## Sr2Zn7 (01-12) [R-3m]
r²SCAN results
surface energy γ: 0.76 J/m²

## La(CN2)Cl [P21/m]
perturbation theory (r²SCAN) results
ε_inf specified in the AMSET settings: 4.4

## Na3HgBi [P21/m]
r²SCAN+rVV10 results
K_0: 21 GPa

## Cu2MgIn2S5 [C2]
HSE results
theoretical direct gap E_g^dir: 1.56 eV
mass per unit volume: 4.12 g/cm^3
formation energy with respect to competing phases: 22 meV atom⁻¹

## LiTaO3 (010) [Pnma]
r²SCAN results
surface energy γ: 0.70 J/m²

## Ni34Zr3O40 [I4/mmm]
r²SCAN+U results
remark: without scattering by spins
κ_l,avg (300 K, isotopically pure, BTE, r²SCAN+U): 13.06 W m-1 K-1

## Y2Si3 [Imm2]
r²SCAN results
atomic volume: 21.5 A^3/atom

## Mo3Zn3N [Fd-3m]
r²SCAN results
mean free path above which phonons carry half of the heat at 300 K (Boltzmann transport, r²SCAN): 46.6 nm
fractional four-phonon contribution to the inverse lifetime of heat-carrying phonons at 300 K from Boltzmann transport theory at the r2SCAN level: 5.0 %

## CaScTl [P63/mmc]
r²SCAN results
net magnetic moment μ: 0.00 Bohr magnetons per atom

## Co2N (111) [Pnnm]
r²SCAN results
surface energy γ: 1.26 J/m²

## HgTi5S8 [C2/m]
r²SCAN+rVV10, from the Fermi surface results
direction-averaged plasma frequency: 1.51 eV

## AgCd2AlTe4 [I-42m], pair: Ag Cd
a learned potential results
lowest two-atom swap energy from a machine-learned potential (MLIP-relaxed cells, no DFT relaxation): 0.26 eV
E(lowest other ordering) − E(crystal) from an ML potential (ML-relaxed cells without DFT relaxation, smallest cells only unless clearly negative in another): 5 meV atom⁻¹